With hybrid DFT (HSE06), we obtain for trigonal Co2AgCuAl6 (P3m1, #156) (at 6 GPa) a mean density of states in a window of roughly ±0.2 eV centred on EF of 0.244 states/eV per atom.
With r²SCAN+SOC, we obtain for cubic MnRhCoGe (F-43m, #216) a mean density of states in a window of roughly ±0.2 eV centred on EF of 0.266 states/eV per atom, a max. atomic spin moment ms of 3.592 μ_B and a highest atom-resolved orbital moment mL in absolute value of 0.033 μ_B.
With WC, we obtain for LaCoSi (P4/nmm) a mean density of states in a window of roughly ±0.2 eV centred on EF of 0.503 states/eV per atom, a DOS spin polarization near EF of 37.90 % and a max. atomic spin moment ms of 0.376 μ_B.
Calculations on full-Heusler MnRu2Sb with DFT (r2SCAN) yield a mean density of states in a window of roughly ±0.2 eV centred on EF of 0.607 states/eV per atom, an average Fermi velocity of 3.310 10⁵ m/s, a DOS spin polarization near EF of 88.82 %, a Voigt–Reuss–Hill shear modulus of 107.6 GPa, a Hill Young's modulus EH of 276.3 GPa and an elastic stiffness coefficient c11 of 329.3 GPa.
Calculations on hexagonal TiBi (P6_3/mmc, #194) (initial structure: P63/mmc) with optB88-vdW yield a mean density of states in a window of roughly ±0.2 eV centred on EF of 0.974 states/eV per atom.
Calculations on tetragonal CZGS (Cu2ZnGeS4) (P-42m, #111) with DFT (PBEsol) yield a mean density of states in a window of roughly ±0.2 eV centred on EF of 0.062 states/eV per atom.
With BLYP, we obtain for tetragonal V4N3 (I4/mmm, #139) a mean density of states in a window of roughly ±0.2 eV centred on EF of 0.627 states/eV per atom.
With hybrid DFT (HSE06), we obtain for tetragonal YCuSi (P4/nmm, #129) (at 3 GPa) a mean density of states in a window of roughly ±0.2 eV centred on EF of 0.252 states/eV per atom.
Calculations on Re4FeAl5 (P4/mmm) with MN15-L yield a mean density of states in a window of roughly ±0.2 eV centred on EF of 0.975 states/eV per atom.
Calculations on hexagonal Zr3Rh2Ga4 (P-6, #174) (at 8 GPa) with r²SCAN+SOC yield a mean density of states in a window of roughly ±0.2 eV centred on EF of 0.302 states/eV per atom.
With DFT-LDA, we obtain for tetragonal CuGe4Se3Te2 (I4mm, #107) (at 1 GPa) a mean density of states in a window of roughly ±0.2 eV centred on EF of 0.419 states/eV per atom.
With DFT (PBEsol), we obtain for WIrCo2 (Cmcm) (+0.8% biaxial strain in the (010) plane) a mean density of states in a window of roughly ±0.2 eV centred on EF of 0.798 states/eV per atom, a DOS spin polarization near EF of 0.91 %, a max. atomic spin moment ms of 0.307 μ_B, an elastic strain energy of 3.049 meV atom⁻¹ and a mean in-plane normal stress in the tension-positive convention of 5.013 GPa.